First-principles data

[LDA] Ti4PtNi3Si4 [Pm], neutral Ni vacancy (site 1 of 3), 24-atom cell: density of states within about 0.4 eV of the Fermi level = 0.613 states/eV per atom
[LDA] ReRuB4 [P-6m2], Cu substituting for Ru, 1 in 4: density of states within about 0.4 eV of the Fermi level = 0.208 states/eV per atom
[PBEsol] PdNi3SiGe3 [Pm]: density of states within about 0.4 eV of the Fermi level = 0.312 states/eV per atom, energy of mixing from Pd4SiGe3 and Ni4SiGe3 in the P21/m structure = 18.51 meV/atom
[PBE] MoSiC2 [P6_3mc]: density of states within about 0.4 eV of the Fermi level = 0.463 states/eV per atom